First-principles data

[PBE] ZrTa3C4 (C2/m, no. 12), +1% (001) biaxial strain: density of electronic states g(E) within roughly 0.4 eV on either side of the Fermi level = 0.295 states/eV per atom